First-principles data

Calculations on Nb5Ir7 [#25] (uniaxially strained by +1.2% along [010]) with r²SCAN yield a density of states N(E) averaged over approximately EF ± 0.4 eV of 0.781 states/eV per atom, an E_strain of 2.361 meV/atom and a σ_uniaxial (tensile > 0) of 4.174 GPa.

Calculations on CaLa3Pt2Si2 [P-1] with r²SCAN yield a density of states N(E) averaged over approximately EF ± 0.4 eV of 0.658 states/eV per atom and an energy relative to the ordered Pm structure of 2.473 meV/atom.